First-principles data

intermetallic V6Mo3Al2Zn (Immm)
functional: vdW-DF-cx
remark: doubtful: it includes the strain energy of another functional's geometry
alloy formation enthalpy from the Fm-3m parent compounds V2MoAl and V2MoZn: -2.194 meV atom⁻¹